Computed values

Compound, Space group, System, Method, Result
hilgardite-1A (Ca2B5O9Cl·H2O), P1, -, r²SCAN, me* (5° from [100]) 0.52 m₀; electron effective mass in a direction tilted 15 degrees from the perpendicular to the ab plane 0.64 m₀; electron effective mass at 11° from the normal to the ac plane 0.67 m₀
C9H13N5O3, P-1, -, r2SCAN+rVV10, nearest-neighbour bond length d(H–N) 1.02 Å; nearest-neighbour bond length d(C–H) 1.08 Å; nearest-neighbour bond length d(C–O) 1.22 Å; nearest-neighbour bond length d(C–N) 1.33 Å
intermetallic Y4PtCu3, Pmm2, -, r²SCAN, g(EF) 0.69 per eV per atom
C15 NpFe2, -, -, r²SCAN, reflectivity at 450 nm 55 %; reflectivity at 550 nm 63 %; reflectivity at 633 nm 60 %; reflectivity at 650 nm 60 %
La4AgSiN, Cmcm, -, r²SCAN, L* (CIELAB colour) 73; a* 2; CIELAB b* 2; C* 2
C7H4O3S, P21/c, -, r2SCAN+rVV10, Bader volume averaged over C sites 9.2 Å³; Bader volume averaged over H sites 5.1 Å³; Bader volume averaged over O sites 16.5 Å³; Bader volume averaged over S sites 24.4 Å³
intermetallic WIr8, I4/mmm, Mössbauer hyperfine parameters of 193Ir, r²SCAN, average isomer shift relative to Ir metal 0.19 mm/s
intermetallic HfRuAl, P-62m, -, r²SCAN, position of the reflectivity dip 700 nm; reflectance at the dip 44 %
lanthanum bismuth telluride La3BiTe2, Cmmm, -, r2SCAN+rVV10, electronic density of states N(EF) with SO coupling 0.52 per eV per atom
intermetallic Mg3Au3Zn2, Immm, -, r²SCAN, incompressibility 86 GPa
intermetallic Y3Sc4Pt4, Immm, -, r²SCAN, electronic density of states N(EF) with SO coupling 0.99 per eV per atom; E_coh with spin-orbit coupling 5.47 eV/atom
rubidium potassium hafnium oxide RbKHfO3, C2/c, -, r2SCAN + spin-orbit coupling, valence-band spin splitting Δv 0.00 meV; valence-band spin-splitting constant 0.00 eV Å; SOC-induced conduction-band spin splitting 0.00 meV; linear spin-splitting coefficient of the conduction band 0.00 eV Å
Mg5Sn3, Cmmm, -, r²SCAN, Sn 5s projected DOS at the Fermi level (states/eV per Sn atom) 0.028; Sn 5p projected DOS at the Fermi level (states/eV per Sn atom) 0.55
magnesium manganese oxide MgMn4O8, P-1, -, r2SCAN+U shifted to the HSE06 gap, refractive index at 589 nm nearly normal to the bc plane 2.01; index of refraction at 589 nm for light polarized 49° from the c-axis 2.37; index of refraction at 589 nm along a principal axis tilted 21° from b 2.51
intermetallic NbCoRuRh, Pmmm, -, r²SCAN, logarithmic volume derivative of the magnetic moment 2.20; bulk modulus (K) 237 GPa
Mg6AuSn2, Immm, -, r²SCAN, position of the reflectivity dip 630 nm; reflectance at the dip 31 %
intermetallic NbNiZn, Pmma, -, r²SCAN, ΔHf -0.20 eV/atom
ordered Hf0.75Ti0.25P, P3m1, -, r²SCAN, energy width ΔE of the hyperbolic window 0.00 eV; interband ε2 averaged over 800–2500 nm 36
intermetallic Y3Zn3Ga8, Immm, -, r²SCAN, energy width ΔE of the hyperbolic window 0.00 eV; interband ε2 averaged over 800–2500 nm 45
CsCl-type CaTl, Pm-3m, -, r²SCAN, interband imaginary permittivity ε″ at 0.5 eV 22; interband imaginary permittivity ε″ at 0.75 eV 19; interband imaginary permittivity ε″ at 1 eV 23; interband imaginary permittivity ε″ at 1.25 eV 19; interband imaginary permittivity ε″ at 1.5 eV 13; interband imaginary permittivity ε″ at 2 eV 5.0
rubidium iron chromium telluride RbFeCrTe3, P21/m, -, r2SCAN+rVV10, occupation n_5s per Te atom 1.8; barycentre of the filled part of the Te 5s band referenced to the Fermi energy -11.30 eV; occupation n_5p per Te atom 4.7; barycentre of the filled part of the Te 5p band referenced to the Fermi energy -2.84 eV
Na3Li(CO3)2, C2/m, -, r²SCAN, electron effective mass m* 0.68 m₀
Ag(BF4)2, C2/m, -, HSE, calculated Eg^dir 3.05 eV
Li2CeAs2, P-3m1, -, r²SCAN, splitting of the top two valence bands 0.00 eV